{"formula": "amorphous SiO2 with 4.1 OH per nm²", "case": "surface O atom (bonded to Si, and to Si of the adsorbate; 0.3 Å below the adsorbate-free surface's top heavy atom; one of 2 alike) beside the adsorbed product of the step O-H* + O-SiH(NMe2)2* → (O)2SiH(NMe2)* + HNMe2 (earlier: SiH(NMe2)3 binds at O-H and loses NMe2 as HNMe2), coverage 0.69 per nm²", "xc": "r2SCAN ΔSCF on r2SCAN+rVV10 geometries", "remark": "its lab check passed, but had no case like this; one small patch, and a learned potential made the glass; the surface is metastable, as it has a lower form; the product may have lower forms", "binding energy E_b of the oxygen 1s level with respect to the vacuum level of the surface without adsorbates (calibrated to one measured line) [eV]": 538.12, "O 1s relative binding energy (substrate line set to zero) [eV]": -0.08, "O 1s initial-state shift vs. the substrate line [eV]": -0.16, "final-state (screening) contribution to the O 1s binding energy shift from the substrate line [eV]": 0.08}